DFT results

Within r2SCAN+rVV10, an O atom (bonded to Ru, and to Pd of the surface; one of 3 alike) of intact adsorbed RuO4 on clean Pd(111) surface (coverage 0.95 per nm²) is found to have a bond distance R(O–Ru) of 1.77 Å, a length of the O-Pd bond to the substrate of 2.03 Å and a height above the topmost non-hydrogen atom of the adsorbate-free surface of 2.1 Å.
Within r2SCAN+rVV10, an O atom (bonded to Ru, and to 2 In of the surface) of intact adsorbed RuO4 on clean In0.5Ga0.5As(110) slab (coverage 0.69 per nm²) (remark: the alloy is an ordered stand-in; a bond of the surface opens) is found to have a bond distance R(O–Ru) of 1.92 Å, a minimum O–In bond distance to the substrate of 2.14 Å, a d_max(O–In_surf) of 2.18 Å and a height above the topmost non-hydrogen atom of the adsorbate-free surface of -0.8 Å.